DFT results

tetragonal HgMg₂Te₃ (No. 119) by HSE06 → minimum vertical separation between the two lowest conduction bands near the CBM (HSE06, up to 5 eV) 1.60 eV, HSE06 mean effective mass m* of the heavier charge carrier 0.71 m_e
monoclinic As₂GeSi (No. 8), carriers: electrons by HSE06 → minimum vertical separation between the two lowest conduction bands near the CBM (HSE06, up to 5 eV) 0.63 eV
In4SeS3 (Pmn21) by HSE06 → minimum vertical separation between the two lowest conduction bands near the CBM (HSE06, up to 5 eV) 0.61 eV, HSE06 limited electron DOS mass 0.50 m_e
orthorhombic Bi₂O₅Ti (No. 36), carriers: electrons by HSE06 → minimum vertical separation between the two lowest conduction bands near the CBM (HSE06, up to 5 eV) 0.63 eV
tetragonal Ba₂GeS₁₀Sb₄ (No. 135) by HSE06 → minimum vertical separation between the two lowest conduction bands near the CBM (HSE06, up to 5 eV) 0.33 eV
B3 beryllium telluride by HSE06 → minimum vertical separation between the two lowest conduction bands near the CBM (HSE06, up to 5 eV) 0.68 eV
AgNbS2 (R3m), carriers: both by HSE06 → minimum vertical separation between the two lowest conduction bands near the CBM (HSE06, up to 5 eV) 2.03 eV, smallest principal hole effective mass (HSE06) 0.29 m_e, maximum effective mass of holes over all directions with the HSE06 hybrid functional 1.50 m_e, assured HSE06 hole DOS effective mass 0.95 m_e, p-type Fermi surface complexity factor calculated with the HSE06 hybrid functional 1.9, assured hole complexity factor calculated with the HSE06 hybrid functional 1.8
rock-salt CaTe (Fm-3m) by HSE06 → minimum vertical separation between the two lowest conduction bands near the CBM (HSE06, up to 5 eV) 1.84 eV
orthorhombic antimony telluroiodide (No. 62), carriers: electrons by HSE06 → minimum vertical separation between the two lowest conduction bands near the CBM (HSE06, up to 5 eV) 0.00 eV, HSE06 limited electron DOS mass 0.71 m_e
orthorhombic SSbScSe₂ (No. 62), carriers: electrons by HSE06 → minimum vertical separation between the two lowest conduction bands near the CBM (HSE06, up to 5 eV) 0.00 eV
CdIn3AsSe4 (P1) by HSE06 → minimum vertical separation between the two lowest conduction bands near the CBM (HSE06, up to 5 eV) 2.68 eV
orthorhombic In₃Li₂NaS₃Se₃ (No. 24) by HSE06 → minimum vertical separation between the two lowest conduction bands near the CBM (HSE06, up to 5 eV) 0.71 eV, HSE06 limited electron DOS mass 0.28 m_e
rock-salt tin telluride by HSE06 → minimum vertical separation between the two lowest conduction bands near the CBM (HSE06, up to 5 eV) 0.37 eV